Calculations on Ca3AlAs3 (calcium aluminum arsenide) (No. 62) with HSE06 yield a calculated band gap of 1.32 eV.
When Zn3(PO4)2 (phase not stated) is measured, the formation enthalpy is -2.306 eV/atom (298 K). With r2SCAN, we obtain for gamma-zinc phosphate an energy of formation of -2.13 eV per atom.
With r²SCAN+rVV10, we obtain for HgCd2Te3 (mercury cadmium telluride) (No. 156) a net moment of 0.00 μB per atom.
Calculations on NaV4O8 (sodium vanadium oxide) (No. 8) with HSE06 yield an energy of formation of -2.55 eV per atom.
With G0W0@r²SCAN, with spin-orbit coupling where it matters, at 300 K, we obtain for SbSe2 (No. 12) (start: r²SCAN, carriers: holes) a density-of-states mass of the holes by G0W0 of 0.82 mₑ.
Calculations on Hf7IrP16O56 (No. 1) with r2SCAN (remark: the magnetic order is undecided) yield a net moment of 0.01 μB per atom.
With r²SCAN+rVV10, we obtain for Cs2HfSe3 (cesium hafnium selenide) (No. 63) a net moment of 0.00 μB per atom.
Calculations on the (110) face of chalcopyrite lithium indium telluride (No. 122) with RPBE (remark: on (110), C nearest to In, O to Li and Te) yield a barrier to splitting adsorbed CO2 in RPBE of 2.70 eV, a barrier to splitting gaseous CO2 in RPBE of 2.537 eV, an energy of CO2's fragments side by side in RPBE of 1.80 eV and a transition-state energy for splitting CO2 in RPBE of 2.54 eV.
With r²SCAN+U, we obtain for Sr16Cu7FeO28 (strontium copper iron oxide) (No. 1) a shear modulus of 59 GPa and a Young's modulus of 149 GPa.
Calculations on In6Bi17SbO36 (No. 1) with r²SCANh yield a calculated band gap of 3.28 eV.
Calculations on RhPb15K8Cs8Cl48 (No. 2) with r²SCAN+rVV10 yield a bulk modulus of 21 GPa.
Calculations on the (100) surface of perovskite YGaO3 (Pnma) with r2SCAN yield a surface energy of 1.43 J/m².